Calculated properties

[mBJ] BiRb2S4Y in P2/m: direction-averaged hole mass mh (harmonic mean) = 0.712 m0
[r²SCAN] monoclinic AgCNS, -1.5% equibiaxial strain in (100), other strain components zero: direction-averaged hole mass mh (harmonic mean) = 1.246 m0, energy difference ΔE with respect to the unstrained lattice = 1.814 meV per atom, average in-plane stress (tensile positive) = -0.867 GPa
[GLLB-SC] KNbO3 in P4mm, -1% biaxial strain in the (110) plane (remark: doubtful): direction-averaged hole mass mh (harmonic mean) = 1.765 m0
[r²SCAN] KNa2P in Pmmn (remark: doubtful): direction-averaged hole mass mh (harmonic mean) = 0.483 m0
[WC] InN4Sc2Y in P2/m: direction-averaged hole mass mh (harmonic mean) = 0.402 m0
[GGA-PBEsol] BaSr2AlO4F in I4/mcm, -1.6% biaxial strain in the (110) plane: direction-averaged hole mass mh (harmonic mean) = 1.771 m0, energy difference ΔE with respect to the unstrained lattice = 4.888 meV per atom, average in-plane stress (tensile positive) = -3.450 GPa
[HSE] Na2BaSrB2O6 in Cm, +2% biaxial strain in the (100) plane, other dimensions held (remark: doubtful): direction-averaged hole mass mh (harmonic mean) = 2.371 m0
[GGA-PBEsol] Rb2CaMgSb2 in P-4m2, on the lattice of Rb2CaMgBi2 (remark: doubtful): direction-averaged hole mass mh (harmonic mean) = 0.832 m0
[TASK] AsCaP2 in P-1: direction-averaged hole mass mh (harmonic mean) = 0.509 m0
[rVV10] Xe in P63/mmc, at a pressure of 3 GPa: direction-averaged hole mass mh (harmonic mean) = 0.887 m0
[r²SCAN+D3(BJ)] C6H8Cl6Cu2N4 in P-1, -0.8% biaxial strain in the (001) plane (remark: not the ground state; doubtful): direction-averaged hole mass mh (harmonic mean) = 1.537 m0
[r²SCAN] Cu2O4ScY in P-3m1, (0001) plane strained biaxially by -3.6% (remark: doubtful): direction-averaged hole mass mh (harmonic mean) = 1.516 m0
[r²SCAN+D3(BJ)] Bi2Se4Zn in R3m: direction-averaged hole mass mh (harmonic mean) = 1.168 m0
[GGA-PBEsol] BiBr2Ca8SbTe4 in C222: direction-averaged hole mass mh (harmonic mean) = 0.255 m0
[r²SCAN] Al3As2GaNP in Cm (remark: doubtful): direction-averaged hole mass mh (harmonic mean) = 0.320 m0
[LMBJ] nitronium nitrate (N2O5), at a pressure of 0.5 GPa (remark: doubtful): direction-averaged hole mass mh (harmonic mean) = 7.274 m0